First-principles data

Formula; System; Theory; Remark; Result
amorphous InGaZnO4 (cooled at 3 K/ps); "O atom (bonded to 1 In, 1 Ga and 2 Zn; 3.44 Å from the defect) at an O vacancy (charge +2; the missing O was bonded to 2 Ga and 1 Zn; nearest metals Ga at 1.9 Å, Zn at 1.9 Å, Ga at 2.0 Å, Zn at 3.2 Å and Zn at 3.3 Å)"; r2SCAN meta-GGA; "not checked against measurements; a learned potential made the glass; without the cell's charged background, about 0.2 eV higher per unit of positive charge; with the core hole its sign may differ"; "O 1s binding energy shift in the initial-state approximation, relative to the O mean in the pristine film 0.33 eV; ΔE_B(O 1s, initial state) with respect to the same site in the defect-free cell -0.31 eV"
Cl2 adsorbed on Mo(110), with half a layer of O in threefold hollows (2×1); coverage 0.89 per nm², reacted: split into 2 × Cl (on Mo), 1 Cl-Cl bond opened; RPBE; not checked against measurements; reactive adsorption energy E_ads vs. gas-phase adsorbate (more negative = stronger binding) -3.93 eV